Computed values

* short-circuited Al(110)/Pca2_1-ZrO2(001)/Al(110) heterostructure, 8 cation planes thick, fcc Al strained to fit the film, abrupt single-domain model, polarization counted from cubic fluorite, polarized from bottom to top, with one O moved from the film's outermost layer into the electrode at the bottom interface, one per 80 Å², neutral cell: r2SCAN+rVV10 (remark: not checked against measurements; the electrode is strained by up to 6.5%; an electrode reconstructed) distance from the vacancy to the nearest Zr atom after relaxation 2.20 Å, distance from the vacancy to the nearest O atom after relaxation 2.37 Å, distance from the vacancy to the nearest Al atom after relaxation 1.77 Å, distance from the moved O to the nearest O (after relaxation) 2.45 Å, relaxed distance from the displaced O to its nearest Al neighbor 1.82 Å